DFT results

With HSE, we obtain for Ga₂SiS (I4̄2d, #122) a computed direct band gap of 2.30 eV and a computed band gap with SOC of 2.09 eV.